1. amorphous In-Ga-Zn-O (In:Ga:Zn = 3:2:1), nearest metal to an H on metal at an O vacancy holding one H (charge +1): HSE06 on r2SCAN geometries (remark: such values missed their lab check, which had only other elements; a learned potential made the glass; some sites include a lasting rearrangement of the glass) ¹¹⁵In NMR quadrupolar coupling magnitude abs(C_Q), averaged over 10 In sites 224 MHz, smallest ¹¹⁵In NMR quadrupolar coupling magnitude C_Q among 10 sites where the atom in question is indium 83 MHz, max abs(C_Q) for ¹¹⁵In over 10 sites where that atom is In 352 MHz, site-to-site variation in the absolute ¹¹⁵In quadrupole coupling constant C_Q (1σ, 10 indium sites) 102 MHz, mean absolute value of C_Q(In-115) over the 4 sites bonded to 4 O plus 1 H 197 MHz, mean absolute value of C_Q(In-115) over the 6 sites bonded to 5 O plus 1 H 242 MHz
2. amorphous In-Ga-Zn-O (In:Ga:Zn = 1:4:1), Zn atom (neighbours O at 1.94, 2.02, 2.03 and 2.04 Å; nearest metal In at 3.03 Å; 2.08 Å from the defect) at an O vacancy holding one H (charge 0; as H on metal; the missing O was bonded to 2 Ga and 1 Zn; nearest metals Ga at 1.8 Å, Ga at 1.9 Å, Zn at 2.1 Å, Zn at 3.5 Å and In at 3.7 Å): LAK on r2SCAN geometries (remark: a learned potential made the glass; it may ionize in a larger cell; this form is never the stable one in HSE06) s-orbital spin population in the atom's PAW sphere 0.005 electrons, p-orbital spin population in the atom's PAW sphere 0.008 electrons, d-orbital spin population in the atom's PAW sphere 0.011 electrons
3. rutile SnO2, Pd on the Sn site, spin-polarized, total moment 1 μB at charge state +1 and 0 μB at charge state 0: DFT-HSE06 offset ΔQ of the potential energy curve minima for charge states +1 and 0 2.33 amu^½ Å, peak atomic displacement for the +1/0 charge-state pair 0.12 Å
4. GaN, interstitial W, charge +1, spin 1/2, about Cs symmetry, nucleus: Ga with 4 N at 1.88 to 1.96 Å, 3.51 Å from the atom with the most spin: DFT-HSE06 (remark: the isotropic part lacks core polarization) principal value of A(⁶⁹Ga) closest to zero 53.3 MHz, ⁶⁹Ga principal hyperfine coupling constant (second largest in magnitude) 53.5 MHz, ⁶⁹Ga A-tensor eigenvalue of largest magnitude 61.6 MHz
5. H-saturated Si(100)-2×1 (two H per dimer, one on each Si), reaction Si-H* + Si(OEt)4 → Si-OEt* + SiH(OEt)3 (ligand's swap with surface hydrogen), slab area 1.18 nm² per cell: r2SCAN+rVV10 change in zero-point energy from the adsorbed initial state to the transition state 0.01 eV, ΔZPE (separated reactants → transition state) 0.01 eV, zero-point energy correction to the adsorption energy before reaction 0.00 eV, ΔZPVE from isolated reactants to isolated products 0.01 eV
6. Ru in P63/mmc, ordered substitutional alloy with Mg occupying 1/16 of the Ru sites, electrically neutral P-6m2 cell of Ru15Mg, tensile test along [0001], fully relaxed apart from the imposed strain: DFT-r2SCAN (remark: run without spin, though a magnetic state lies lower at the highest stress) strain energy at 15% tensile strain 274.3 meV atom⁻¹, strain energy at 17.5% tensile strain 335.7 meV atom⁻¹, strain energy at 20% tensile strain 394.7 meV atom⁻¹
7. O dangling bond (backed by one Ge) with Cl in place of the O near the interface of GeO2 on Ge(001), d_int = 5.0 Å (in a-GeO2, from interface #2): DFT-r2SCAN (remark: one site in one model; shallow levels aren't counted) stable charge q for EV ≤ EF ≤ EC of Ge 0.00 e
8. cubic AuAl2 in Fm-3m, vacancy-mediated Pd diffusion, replacing aluminum, with an aluminum-site vacancy as its partner: PBEsol on r2SCAN geometries (remark: not checked against measurements) solute–vacancy binding enthalpy at 0 K (positive when the pair is bound) 0.47 eV